Sc_Co in CoAl(110) (Al/Co-terminated, site depth 2.1 Å); BEEF-vdW on rescaled rev-vdW-DF2 geometries (remark: the same calculation in rev-vdW-DF2 missed its lab check on pure metals; run without spin, though it may be magnetic); substitution energy of Sc for Co relative to solid Sc and ferromagnetic bulk Co: 0.96 eV; E_segr from a like site at 4.1 Å depth to this site (negative if exothermic): -1.14 eV
single Ni-for-Ti substitution 4.5 Å deep in the Si-terminated C49-TiSi2(021) slab, a < c < b, off-site Ni after relaxation; RPBE on rescaled rev-vdW-DF2 geometries (remark: the same calculation in rev-vdW-DF2 missed its lab check on pure metals; the real surface would probably be partly covered by its own adatoms); substitution energy relative to bulk Ti and ferromagnetic bulk Ni: 2.34 eV